rev-vdW-DF2 predicts that *BH₃ → *BH₂ + *H on Mo(110) predosed with oxygen to 10.7 atoms nm⁻² (cell cross-section 1.12 nm^2) (remark: this method missed its lab check on clean surfaces' barriers; the layer has a lower arrangement that the search missed; the barrier may be far too high, as the path may not begin at the reactant's lowest pose; the layer rearranges into a higher form than its reference, and a lower one may exist; the barrier may be too low, as DFT didn't follow the whole path) has a transition-state energy relative to the adsorbed reactant of 0.77 eV and a change in apparent activation energy relative to the clean surface, both measured from the gas phase of 1.29 eV.
RPBE//rev-vdW-DF2 gives the elementary step cyclo[CH(SiI₃)CHCHCHCH]* → c-C5H5* + SiI₃* on the nickel-terminated δ-Ni₂Si(100) surface (cell with b < a < c) a transition-state energy relative to the adsorbed reactant of 0.53 eV and an ETS relative to the gas-phase reactant of -0.10 eV.